Simulation summary

Q: What does SevenNet-l3i5 (machine-learned potential) give for the (11-20) surface of BaCd2SbBi (P3m1) (7.4 Å film)?
A: The surface energy σ is 0.3 J m⁻².

Q: What does PET-OMat-S (machine-learned potential) give for the (1 1 0) face of marcasite FeTe₂ (Pnnm) (11.9 Å film)?
A: The surface energy σ is 0.7 J m⁻².